Computed values

crystal & space group & method & result \\
\hline
ScZr$_{2}$Mn & I4/mmm, #139 & DFT (r2SCAN) & mean Bader charge (Sc) 1.06 e; mean Bader charge (Zr) 0.04 e; mean Bader charge (Mn) -1.15 e \\
SrCo$_{5}$As$_{3}$ & Cmcm, #63 & DFT (r2SCAN) & mean Bader charge (Sr) 1.40 e; mean Bader charge (Co) 0.12 e; mean Bader charge (As) -0.67 e \\
Na$_{5}$ReO$_{6}$ & C2/m, #12 & DFT (r2SCAN) & mean Bader charge (Na) 0.87 e; mean Bader charge (Re) 3.09 e; mean Bader charge (O) -1.24 e \\
SrZnGa2Sn & Imm2 & DFT (r2SCAN) & mean Bader charge (Sr) 1.39 e; mean Bader charge (Zn) -0.26 e; mean Bader charge (Ga) -0.38 e; mean Bader charge (Sn) -0.38 e \\
Ti$_{6}$In$_{2}$S & P$\bar{6}$2m, #189 & DFT (r2SCAN) & mean Bader charge (Ti) 0.80 e; mean Bader charge (In) -1.42 e; mean Bader charge (S) -1.98 e \\
BaPdCuSi$_{2}$ & I$\bar{4}$m2, #119 & DFT (r2SCAN) & mean Bader charge (Ba) 1.23 e; mean Bader charge (Pd) -0.73 e; mean Bader charge (Cu) -0.13 e; mean Bader charge (Si) -0.18 e \\
NbMo7 & P4/mmm & DFT (r2SCAN) & mean Bader charge (Nb) 0.68 e; mean Bader charge (Mo) -0.10 e \\
Ag$_{2}$In$_{2}$Te$_{3}$Se & C2, #5 & r2SCAN+rVV10 & mean Bader charge (Ag) 0.19 e; mean Bader charge (In) 0.91 e; mean Bader charge (Te) -0.49 e; mean Bader charge (Se) -0.74 e \\
ZrIrZn11 & C2/m & DFT (r2SCAN) & mean Bader charge (Zr) 1.52 e; mean Bader charge (Ir) -1.34 e; mean Bader charge (Zn) -0.02 e \\
tricobalt tetrasulfide (Co$_{3}$S$_{4}$) & C2/m, #12 & DFT (r2SCAN) & mean Bader charge (Co) 0.83 e; mean Bader charge (S) -0.62 e \\
YPt2Al3 & P6/mmm & DFT (r2SCAN) & mean Bader charge (Y) 1.78 e; mean Bader charge (Pt) -3.33 e; mean Bader charge (Al) 1.62 e \\
Ba$_{2}$CaGa$_{2}$ & R$\bar{3}$m, #166 & DFT (r2SCAN) & mean Bader charge (Ba) 0.99 e; mean Bader charge (Ca) 1.08 e; mean Bader charge (Ga) -1.52 e \\
Mg$_{2}$Pd$_{5}$Sn & Pbam, #55 & DFT (r2SCAN) & mean Bader charge (Mg) 1.61 e; mean Bader charge (Pd) -0.74 e; mean Bader charge (Sn) 0.51 e \\
C12H8ClFN4O7 & P-1 & r2SCAN+rVV10 & mean Bader charge (C) 0.25 e; mean Bader charge (H) 0.28 e; mean Bader charge (O) -0.60 e; mean Bader charge (N) -0.04 e; mean Bader charge (Cl) -0.19 e; mean Bader charge (F) -0.68 e \\
Sc$_{3}$TaCo$_{4}$ & Pmmm, #47 & DFT (r2SCAN) & mean Bader charge (Sc) 1.45 e; mean Bader charge (Ta) 0.88 e; mean Bader charge (Co) -1.31 e \\
Eu$_{3}$Mn$_{2}$AmO$_{8}$ & Amm2, #38 & r2SCAN+U & mean Bader charge (Eu) 1.81 e; mean Bader charge (Mn) 1.76 e; mean Bader charge (Am) 1.95 e; mean Bader charge (O) -1.36 e \\
La$_{3}$Mg$_{2}$ & I4/mmm, #139 & DFT (r2SCAN) & mean Bader charge (La) 0.45 e; mean Bader charge (Mg) -0.68 e \\
CsNa$_{2}$Be$_{6}$(BO$_{3}$)$_{5}$ & C2, #5 & DFT (r2SCAN) & mean Bader charge (Cs) 0.91 e; mean Bader charge (Na) 0.89 e; mean Bader charge (Be) 1.76 e; mean Bader charge (B) 2.42 e; mean Bader charge (O) -1.69 e \\
AcMgZn$_{2}$In & I$\bar{4}$m2, #119 & DFT (r2SCAN) & mean Bader charge (Ac) 1.57 e; mean Bader charge (Mg) 1.37 e; mean Bader charge (Zn) -1.08 e; mean Bader charge (In) -0.79 e \\
Ba2Zn & Cmc21 & DFT (r2SCAN) & mean Bader charge (Ba) 0.78 e; mean Bader charge (Zn) -1.56 e \\
PaPuO$_{4}$ & I4$_{1}$/amd, #141 & r2SCAN+U & mean Bader charge (Pa) 2.95 e; mean Bader charge (Pu) 2.19 e; mean Bader charge (O) -1.28 e \\
Sc$_{2}$Mn$_{2}$Ge$_{2}$C & I4/mmm, #139 & DFT (r2SCAN) & mean Bader charge (Sc) 1.56 e; mean Bader charge (Mn) 0.79 e; mean Bader charge (Ge) -1.49 e; mean Bader charge (C) -1.71 e \\
ZrCu$_{2}$Zn$_{3}$ & P6/mmm, #191 & DFT (r2SCAN) & mean Bader charge (Zr) 1.57 e; mean Bader charge (Cu) -0.52 e; mean Bader charge (Zn) -0.18 e \\
YCu6O8 & Fm-3m & DFT (r2SCAN) & mean Bader charge (Y) 2.26 e; mean Bader charge (Cu) 1.12 e; mean Bader charge (O) -1.12 e \\